DFT results

Compound & Case & Functional & Remark & Result \\
\hline
the reaction Ru(dmbd)(CO)3* → Ru(CO)3* + dmbd* on Ru(10-15) precovered with 5.9 CO per nm² & 1.69 nm² cell, dmbd: 2,3-dimethylbutadiene & harmonic transition-state theory on r2SCAN+rVV10//rev-vdW-DF2 & the same calculation in rev-vdW-DF2 missed its lab check on clean surfaces' barriers; no saddle was found on the path; may be too fast, as any rise to the separated fragments isn't counted & 200 °C forward rate constant, log10(k/s⁻¹) 1.7; 300 °C forward rate constant, log10(k/s⁻¹) 4.1; 400 °C forward rate constant, log10(k/s⁻¹) 5.7 \\
SiICH$_{2}$CHCH$_{2}$* dissociation to CH$_{2}$CHCH$_{2}$* and SiI* on the mixed Ni/Si termination of NiSi(010) (b < a < c setting) & - & harmonic transition-state theory on rev-vdW-DF2 & this method missed its lab check on barriers; the saddle has no imaginary mode on a rigid slab; the barrier may be too low, as DFT didn't follow the whole path & 200 °C forward rate constant, log10(k/s⁻¹) 1.7; 300 °C forward rate constant, log10(k/s⁻¹) 3.7; 400 °C forward rate constant, log10(k/s⁻¹) 5.0; common logarithm of the rate constant of the back reaction in s⁻¹ per site, at 300 °C and unit coverages 3.7 \\
the reaction CHCHCCHO* + O* → CHCHCCO* + OH* on Rh(100) & - & harmonic transition-state theory on optB88-vdW//rev-vdW-DF2 & the same calculation in rev-vdW-DF2 missed its lab check on barriers & log₁₀(k$_{1}$/s⁻¹), forward step, per site with θ = 1 for each adsorbed reactant, T = 200 °C -2.5; log₁₀(k$_{1}$/s⁻¹), forward step, per site with θ = 1 for each adsorbed reactant, T = 300 °C 0.2; log₁₀(k$_{1}$/s⁻¹), forward step, per site with θ = 1 for each adsorbed reactant, T = 400 °C 2.1; common logarithm of the rate constant of the back reaction in s⁻¹ per site, at 300 °C and unit coverages 0.6 \\
elementary step Si$_{3}$H$_{8}$* → SiH$_{3}$SiH$_{2}$SiH$_{2}$* + H* on CoSi(100) (Co/Si termination) precovered with 1.9 ethylcyclopentadienyl (EtCp) per nm² & simulation cell of 1.56 nm² in the surface plane & harmonic transition-state theory on optB88-vdW//rev-vdW-DF2 & the same calculation in rev-vdW-DF2 missed its lab check on clean surfaces' barriers; it may split as it lands; the barrier may be too low, as DFT didn't follow the whole path & 200 °C forward rate constant, log10(k/s⁻¹) 9.0; 300 °C forward rate constant, log10(k/s⁻¹) 9.8; 400 °C forward rate constant, log10(k/s⁻¹) 10.4 \\
CH* + O* → OH* + C* on the Ir(100) surface & - & harmonic transition-state theory on r2SCAN+rVV10//rev-vdW-DF2 & the same calculation in rev-vdW-DF2 missed its lab check on barriers & log₁₀(k$_{1}$/s⁻¹), forward step, per site with θ = 1 for each adsorbed reactant, T = 200 °C -2.8; log₁₀(k$_{1}$/s⁻¹), forward step, per site with θ = 1 for each adsorbed reactant, T = 300 °C -0.1; log₁₀(k$_{1}$/s⁻¹), forward step, per site with θ = 1 for each adsorbed reactant, T = 400 °C 1.8; common logarithm of the rate constant of the back reaction in s⁻¹ per site, at 300 °C and unit coverages 0.0 \\
cyclo[CH(SiCl)CHCHCHCH]* → cyclo[CH(Si)CHCHCHCH]* + Cl* on Si/Ti-terminated Ti$_{5}$Si$_{3}$(0001) & - & harmonic transition-state theory on optB88-vdW//rev-vdW-DF2 & the same calculation in rev-vdW-DF2 missed its lab check on barriers; the program warned about an electronic state & 200 °C forward rate constant, log10(k/s⁻¹) 12.5; 300 °C forward rate constant, log10(k/s⁻¹) 12.5; 400 °C forward rate constant, log10(k/s⁻¹) 12.5; common logarithm of the rate constant of the back reaction in s⁻¹ per site, at 300 °C and unit coverages 1.0 \\
decomposition of adsorbed CH$_{3}$CH(CH$_{2}$)CH$_{3}$ to adsorbed CH$_{3}$C(CH$_{2}$)CH$_{3}$ and adsorbed H on aluminum-terminated θ-CuAl$_{2}$(001) with 8.2 preadsorbed nitrogen atoms per square nanometer & simulation cell of 1.46 nm² in the surface plane & harmonic transition-state theory on r2SCAN+rVV10//rev-vdW-DF2 & the same calculation in rev-vdW-DF2 missed its lab check on clean surfaces' barriers; the surface itself rearranges; the layer rearranges into a higher form than its reference, and a lower one may exist; the layer has a lower arrangement that the search missed; the search may have missed a lower arrangement of the layer; may include a further rebuilding of the surface & 200 °C forward rate constant, log10(k/s⁻¹) 4.6; 300 °C forward rate constant, log10(k/s⁻¹) 6.0; 400 °C forward rate constant, log10(k/s⁻¹) 7.1 \\
reaction Mo(CH2CHCH2)Cp(CO)2* + O* → Mo(CH2CHCH2)(CO)2* + cyclo[CH(O)CHCHCHCH]* on Mo(321) & - & harmonic transition-state theory on RPBE//rev-vdW-DF2 & an adsorbate's ring lies on the surface, and has nearly left its metal; the barrier may be far too high, as the path may not begin at the reactant's lowest pose; only an estimate, as no saddle converged & log₁₀(k$_{1}$/s⁻¹), forward step, per site with θ = 1 for each adsorbed reactant, T = 200 °C -14.1; log₁₀(k$_{1}$/s⁻¹), forward step, per site with θ = 1 for each adsorbed reactant, T = 300 °C -9.4; log₁₀(k$_{1}$/s⁻¹), forward step, per site with θ = 1 for each adsorbed reactant, T = 400 °C -6.1 \\
reaction MeCpH* → (MeCp)* + H* on Hf/N-terminated HfN(100) & MeCpH: 1-methylcyclopentadiene & harmonic transition-state theory on r2SCAN+rVV10//rev-vdW-DF2 & the same calculation in rev-vdW-DF2 missed its lab check on barriers & 200 °C forward rate constant, log10(k/s⁻¹) 7.0; 300 °C forward rate constant, log10(k/s⁻¹) 8.2; 400 °C forward rate constant, log10(k/s⁻¹) 9.0; common logarithm of the rate constant of the back reaction in s⁻¹ per site, at 300 °C and unit coverages 0.2; log10 of the reactive sticking probability at 300 °C 0.0 \\
reaction Co(Me-amd)2* → Co(CH3NC(CH2)NCH3)(Me-amd)* + H* on Si-terminated CoSi2(111) precovered with 8.1 H per nm² & 1.49 nm² cell, Me-amd: N,N'-dimethylacetamidinate & harmonic transition-state theory on r2SCAN+rVV10//rev-vdW-DF2 & the same calculation in rev-vdW-DF2 missed its lab check on clean surfaces' barriers; it may split as it lands; the layer has a lower arrangement that the search missed; may be too fast, as any rise to the separated fragments isn't counted; may be bound too weakly, as this method favours another spin & 200 °C forward rate constant, log10(k/s⁻¹) -2.1; 300 °C forward rate constant, log10(k/s⁻¹) 0.3; 400 °C forward rate constant, log10(k/s⁻¹) 2.0 \\